First-principles data

Calculations on a vacancy on the O sublattice of m-HfO₂ (+2 charged defect on a 4-coordinated O site) with DFT-PBEsol (remark: a lower structure may have been missed; this charge state may not be the stable one) yield a d(vacancy–O) for the 3rd closest O of 2.45 Å and a distance of the 4th nearest oxygen atom from the vacant lattice site of 2.47 Å.